2H-MoS2 (P63/mmc), Ta on Mo's site, 2H polytype, at the measured lattice, charge -1, atom: Mo with 6 S at 2.40 to 2.41 Å, 3.2 Å from the defect
functional: HSE06 ΔSCF on r2SCAN geometries
remark: such values missed their lab check, which had only other elements
core-level Mo 3d binding-energy shift (relative to the perfect crystal): -0.53 eV